[harmonic transition-state theory on rev-vdW-DF2] CH2CH(a) → CH2(a) + CH(a), Ti5Si3(0001), Si/Ti termination (remark: this method missed its lab check on barriers; the program warned about an electronic state): log10(k1/s⁻¹), forward step, T = 200 °C = 2.4, log10(k1/s⁻¹), forward step, T = 300 °C = 4.3, log10(k1/s⁻¹), forward step, T = 400 °C = 5.6, base-10 logarithm of the per-site reverse rate constant in s⁻¹ at 300 °C and unit coverages = -1.1
[RPBE] In/Rh(110) (single adatom) (remark: the same calculation in r2SCAN+rVV10 missed its lab check on barriers): ΔE_hop, easy direction = 0.272 eV, surface migration energy by the hopping mechanism, second easiest direction = 0.798 eV, adatom–surface atom exchange barrier, Eex = 0.782 eV
[r2SCAN] amorphous In-Ga oxide (In:Ga = 1:2), O atom (bonded to 1 In and 2 Ga; 3.50 Å from the defect) at interstitial H (charge -1; as a hydroxyl; nearest metals Ga at 2.4 Å, In at 2.7 Å, Ga at 2.8 Å, Ga at 3.1 Å and Ga at 3.2 Å) (remark: not checked against measurements; a learned potential made the glass; metals trap two of the electrons, and in HSE06 such forms are almost never as stable as charge +1; includes a lasting rearrangement of the glass; without the cell's charged background, about 0.2 eV higher per unit of positive charge; with the core hole its sign may differ): initial-state chemical shift of the O 1s binding energy from its mean in the defect-free film = -0.78 eV, initial-state contribution to the O 1s binding energy shift, referenced to the same atom with no defect present = 0.05 eV
[PBEsol on HSE06 geometries] wurtzite GaN [P63mc], Fe on Ga's site next to Mg on Ga's site, charge -1, spin 5/2, about Cs symmetry, nucleus: Ga with 4 N at 1.94 to 1.95 Å, 3.18 Å from the atom with the most spin: ⁶⁹Ga quadrupole coupling constant = -1.43 MHz, integrated spin magnetization in the atom's Voronoi volume = 0.013 electrons
[DD-r2SCAN] InP (indium phosphide), ruthenium-on-indium substitution (Ru_In), net magnetization 0 μB (q = +1), 1 μB (q = 0) (remark: such values missed their lab check): vertical transition energy for radiative electron capture, initial charge state +1 = 0.42 eV, vertical optical transition energy for electron ionization at q = 0 = 0.79 eV, photon energy of vertical emission on hole capture at charge 0, if radiative = 0.68 eV, vertical photoionization energy for hole emission from charge state +1 = 1.06 eV
[RPBE] substitutional Co at the Al site of the Σ5 (210)[001] symmetric tilt grain boundary in CsCl-type NiAl, 1 solute atom per 0.73 nm² (remark: not checked against measurements): solute-induced change in the work of separation per solute atom in the Rice-Wang model, solute staying where cleavage leaves it (negative = embrittling) = 0.59 eV
[dielectric-dependent r2SCAN hybrid on r2SCAN geometries] SiC (silicon carbide) [No. 186], interstitial N at the core of the basal 90° Shockley partial dislocation with C core atoms, 4H polytype, Burgers vector 1/3⟨1-100⟩, line along ⟨11-20⟩, glide plane (0001), core structure: glide set, with the double-period reconstruction, one defect per 12.3 Å of line (remark: the same calculation in r2SCAN missed its lab check in Si): binding energy to the dislocation in charge state 0 (positive = attractive) = 4.26 eV
[G0W0@ωB97X-D3(BJ)//ωB97X-D3(BJ)] gaseous Pt(CO)3(PMe3), name: tricarbonyl(trimethylphosphine)platinum (remark: not checked against measurements): ionisation energy of occupied level 7, counted from the highest, degenerate levels grouped = 14.6 eV, ionisation energy of occupied level 8, counted from the highest, degenerate levels grouped = 15.3 eV, ionisation energy of occupied level 9, counted from the highest, degenerate levels grouped = 15.4 eV, ionisation energy of occupied level 10, counted from the highest, degenerate levels grouped = 15.7 eV, ionisation energy of occupied level 11, counted from the highest, degenerate levels grouped = 16.3 eV, ionisation energy of occupied level 12, counted from the highest, degenerate levels grouped = 18.4 eV